Simulation summary

CC(C)O* dissociation into CCO* and C* on Mo(110) by r2SCAN+rVV10//rev-vdW-DF2 (remark: not checked against measurements) => reaction energy (each species adsorbed separately) -0.75 eV
the reaction Ru(CH2CHCHCH)* → Ru* + CH2CHCHCH* on Ru(10-15) by r2SCAN+rVV10//rev-vdW-DF2 (remark: this method puts whole depositions too far uphill) => reaction energy (each species adsorbed separately) 0.42 eV
OH-terminated amorphous SiO2 (4.1 OH nm⁻²), reaction O-H* + Zr(NMe2)4 → O-Zr(NMe2)3* + HNMe2 (Zr(NMe2)4 = tetrakis(dimethylamido)zirconium) at a full inhibitor layer of acetic acid (bound by AcOH + OH* → C2H3O2* + H2O; 3.4 per nm²), in-plane cell area 1.45 nm² by optB88-vdW//r2SCAN+rVV10 (remark: not checked against measurements; one patch of a glass that a learned potential made; the slab has a lower form) => reaction energy (from the separated reactants to the adsorbed products) -1.55 eV, reaction energy (from the separated reactants to the separated products) -1.24 eV
Al(N(CH3)2)2Cl* → Al(N(CH3)2)2* + Cl* on the Al-terminated γ-TiAl(110) surface by rev-vdW-DF2 (remark: this method puts whole depositions too far uphill) => reaction energy (each species adsorbed separately) 0.32 eV
reaction Ir(Me-amd)(CO)* → Ir(Me-amd)* + CO* on Ir(111), Me-amd: N,N'-dimethylacetamidinate by r2SCAN+rVV10//rev-vdW-DF2 (remark: this method puts whole depositions too far uphill) => reaction energy (each species adsorbed separately) 0.10 eV
the reaction CH2CH* + O* → CH2C* + OH* on Rh(111) by RPBE//rev-vdW-DF2 (remark: not checked against measurements) => reaction energy (each species adsorbed separately) -0.15 eV
the reaction Ru(CO)* → Ru* + CO* on Al-terminated RuAl(100) by r2SCAN+rVV10//rev-vdW-DF2 (remark: this method puts whole depositions too far uphill) => reaction energy (each species adsorbed separately) 1.49 eV
the reaction PO* → O* + P* on Al-terminated Al3Ti(110) by optB88-vdW//rev-vdW-DF2 (remark: not checked against measurements) => reaction energy (each species adsorbed separately) -1.77 eV
reaction TiCl* + H* → Ti* + HCl* on Si-terminated C49-TiSi2(021) (axes a < c < b) by RPBE//rev-vdW-DF2 (remark: this method puts whole depositions too far uphill) => reaction energy (each species adsorbed separately) 2.19 eV
(110) face of tungsten with a half monolayer of atomic oxygen adsorbed in threefold hollow positions (2×1 periodicity), reaction BuSH → SBu* + H* (by S-H scission, with the H going to the surface's O; BuSH = butanethiol), in-plane cell area 1.13 nm² by r2SCAN+rVV10 (remark: not checked against measurements) => reaction energy (from the separated reactants to the adsorbed products) -1.65 eV